First-principles data

Calculations on PdAl2Se3 in #9 with DD-r²SCANH with spin-orbit coupling yield a calculated band gap of 1.50 eV.